## low-density non-crystalline SiO2, one Xe atom, at the bottleneck of one simulation cell, within a ring of 9 Si and 9 O, centered 2.56 Å from the nearest atom of the unperturbed glass, shortest contact Xe···O 2.98 Å
r2SCAN+rVV10 results
remark: the glass is a bond-switching model
hop length d over the migration barrier: 7.0 Å
maximum net displacement of a glass atom in the jump over the barrier: 0.0 Å
energy barrier for that single jump from its higher-energy side at coarser settings: 0.76 eV
activation energy for that single hop out of the deeper well (coarser computational settings): 0.78 eV

## gas-phase electron-impact dissociative ionization e + SbOF → SbF⁺ + O + 2e
r2SCAN-D4//ωB97X-D3(BJ) results
remark: not checked against measurements
reaction threshold energy from thermochemistry at 0 K: 13.47 eV

## hydroxylated (0001) surface of α-Al2O3 at a bridging OH coverage of 15.3 nm⁻², band of the symmetric Si-C stretch of CH3 bonded to Si (mixed with the skeletal bend at Al bonded to six O; one mode per cell) at the reacting site after the step O-H* + SiMe3Cl → O-SiMe3* + HCl, slab model with a cell area of 1.4 nm²
PBEsol results
remark: such values missed their lab check in r2SCAN+rVV10; the product may have lower forms; less sure, as it couples to atoms that were held
harmonic frequency: 628 1/cm

## (0001) face of beta-Si3N4 bearing 6.0 NH2 and 6.0 NH species per square nanometre, N atom (in C6H18HfN3; bonded to 2 C and Hf; one of 2 alike) of the adsorbed product of the step N-Hf(NEtMe)3* + NH3 → N-Hf(NH2)(NEtMe)2* + HNEtMe (earlier: Hf(NEtMe)4 binds at N-H and loses NEtMe as HNEtMe), areal coverage of 0.67 per square nanometer
PBEsol ΔSCF on r2SCAN+rVV10 geometries results
remark: not checked against measurements; the product may have lower forms
XPS chemical shift of N 1s referenced to N bonded to 2 C and one Hf in TEMAHf vapor: -1.65 eV